First-principles data

Calculations on a neutral vacancy on the Ni sublattice (V_Ni) in HgNiF6 in R-3, #148 (32 atoms per supercell) with r2SCAN+rVV10 yield a M_tot per cell of 2 μB and a maximum local spin moment of 0.181 μB.